Simulation summary

When Hf3InV2 [Cmmm] is calculated with GGA-PBEsol (remark: without LO-TO splitting), the top zone-centre optical mode is 199 cm^-1.

Experiment gives MgAl2O4 (Fd-3m) a formation enthalpy of -2299.1 kJ/mol, or -3.4041 eV/atom (298.15 K, oxide melt solution calorimetry). When MgAl2O4 [Cmcm] is calculated with HSE (remark: doubtful: it includes the strain energy of another functional's geometry), the heat of formation is -3.0 eV per atom.